Calculated properties

r2SCAN run on cubic CaHfF6 finished: V/N = 19.2 A^3/atom